Calculated properties

* SnO(SO<sub>4</sub>) (C2/c, monoclinic): HSE06 mean atomic volume 13.3 A^3/atom
* Ba2Ni2SnP (Cmc21): r²SCAN compression modulus 55 GPa
* Zr2N (I41/amd): r²SCAN+rVV10 compression modulus 173 GPa
* magnesium diarsenate (P2<sub>1</sub>/c, monoclinic): r²SCAN mass per unit volume 3.96 g/cm3, crystal binding energy relative to isolated atoms 4.69 eV atom⁻¹; vs measured: Mg2As2O7 (thortveitite type, C2/m): density 4.004 g/cm³ (X-ray density)
* La3Sb2Te3 (P63/mcm): PBEsol calculated VBM–CBM gap 0.00 eV
* Al4BiSb3 (I-42m), (102) surface: r²SCAN IP 4.94 eV
* tin(IV) oxide (P321, trigonal): r²SCAN mass per unit volume 7.01 g/cm3, energy relative to competing phases 55 meV/atom, crystal binding energy relative to isolated atoms 4.79 eV atom⁻¹; vs measured: SnO2 (P42/mnm): cohesive energy 1381.1 kJ/mol (enthalpy of atomisation at 298.15 K); SnO2 (tetragonal, hexagonal or orthorhombic): density 6.95 g/cm³
* tantalum molybdenum silicide TaMo<sub>3</sub>Si<sub>8</sub> (P4/mmm, tetragonal): r²SCAN net magnetic moment μ 0.00 μ_B/atom
* mercury zinc beryllium telluride HgZnBeTe<sub>3</sub> (C222<sub>1</sub>, orthorhombic): r²SCAN+rVV10 mean atomic volume 27.9 A^3/atom
* Ni-Pd compound Ni<sub>5</sub>Pd (Cmmm, orthorhombic): r²SCAN formation energy from the elements 0.03 eV atom⁻¹
* iron nickel silicide FeNi<sub>6</sub>Si (P4/mmm, tetragonal): r²SCAN compression modulus 223 GPa
* cobalt gallium oxide CoGa<sub>3</sub>O<sub>6</sub> (P2<sub>1</sub>/m, monoclinic): r²SCAN+U net magnetic moment μ 0.00 μ_B/atom
* Ni<sub>5</sub>As<sub>4</sub>S<sub>2</sub> (P-3m1, trigonal): r²SCAN mass per unit volume 6.71 g/cm3, energy relative to competing phases 62 meV/atom, crystal binding energy relative to isolated atoms 4.00 eV atom⁻¹, DOS(E<sub>F</sub>) 0.42 per eV per atom
* Ni-Pd-Pt compound Ni<sub>2</sub>Pd<sub>4</sub>Pt<sub>3</sub> (I4/mmm, tetragonal): r²SCAN mass per unit volume 14.68 g/cm3, energy relative to competing phases 6 meV/atom, crystal binding energy relative to isolated atoms 4.83 eV atom⁻¹, DOS(E<sub>F</sub>) 1.04 per eV per atom
* Hf<sub>3</sub>Zr<sub>3</sub>W<sub>4</sub>N<sub>6</sub>S<sub>8</sub>Br<sub>4</sub>F<sub>2</sub> (R3, rhombohedral): r²SCAN net magnetic moment μ 0.00 μ_B/atom
* lithium titanium nitride Li<sub>11</sub>Ti<sub>24</sub>N<sub>36</sub> (Cmmm, orthorhombic): r²SCAN compression modulus 216 GPa
* Co-Ni-Pt compound Co<sub>2</sub>NiPt<sub>3</sub> (C2/m, monoclinic): r²SCAN maximum magnetic moment on an individual atom 2.20 μB, net magnetization 0.85 T, absolute DOS spin polarization at E<sub>F</sub> 45 %, FM stabilisation energy against the most favourable competing order 39 meV per magnetic atom
* KNa<sub>11</sub>BiNb<sub>3</sub>O<sub>16</sub> (Cm, monoclinic): HSE06 calculated VBM–CBM gap 3.95 eV
* Mg-Au-Ga compound MgAu<sub>2</sub>Ga (P6<sub>3</sub>/mmc, hexagonal), (10-11) face: r²SCAN workfunction 3.99 eV
* Sr<sub>2</sub>PrSbO<sub>6</sub> (P2<sub>1</sub>/c, monoclinic): r²SCAN mean atomic volume 15.0 A^3/atom
* lithium magnesium telluride Li<sub>2</sub>Mg<sub>2</sub>Te<sub>3</sub> (Cmcm, orthorhombic), interstitial H (H<sub>i</sub>): r²SCAN binding energy of a single interstitial H atom -1.61 eV, relaxation volume of one H interstitial -6.3 Å^3, M<sub>tot</sub>(host cell + one H atom) − M<sub>tot</sub>(host cell) 1 μB
* lanthanum iridium arsenide La<sub>5</sub>IrAs<sub>4</sub> (I4/m, tetragonal): r²SCAN+rVV10 compression modulus 75 GPa
* M'-gadolinium orthotantalate: HSE06 calculated VBM–CBM gap 5.66 eV
* Ba3PtZrSe3S3 (Cc), K on Ba's site: r²SCAN, against HSE06's band edges donor depth below E<sub>c</sub> 2.03 eV, defect acceptor level above the valence band edge 0.39 eV, depth of the deepest CTL from the closest band edge 0.39 eV, acceptor PL peak energy 1.41 eV, defect capture barrier E<sub>b</sub> (classical) 1.01 eV